According to PBE, PdPtCd4Zn2 in Pmm2 (1 + 1 superlattice) has an electronic DOS in a window of about ±0.4 eV centered on the Fermi energy of 0.338 states/eV per atom.

According to PBEsol, Co2Ir2PtRu in Pm, #6 (1:1 superlattice) has an electronic DOS in a window of about ±0.4 eV centered on the Fermi energy of 1.206 states/eV per atom, a spin polarization ratio near the Fermi energy of -9.87 % and a largest atomic spin magnetic moment of 1.475 μ_B.